transition-state theory on optB88-vdW//r2SCAN+rVV10 run on amorphous HfO2 surface with an OH density of 6.7 nm⁻², HfCl4 adsorbed on a full inhibitor layer of methanethiol (bound by MeSH + OH* → CH3S* + H2O; 3.3 per nm²), slab cell with a surface area of 1.19 nm² (remark: not checked against measurements; one patch of a glass that a learned potential made; with estimated vibrations) finished: Arrhenius desorption activation energy of the intact molecule at 250 °C = 1.43 eV, common logarithm of k_des in s⁻¹ for the molecularly adsorbed species leaving intact at 150 °C = 0.7, common logarithm of k_des in s⁻¹ for the molecularly adsorbed species leaving intact at 250 °C = 3.9, common logarithm of k_des in s⁻¹ for the molecularly adsorbed species leaving intact at 350 °C = 6.1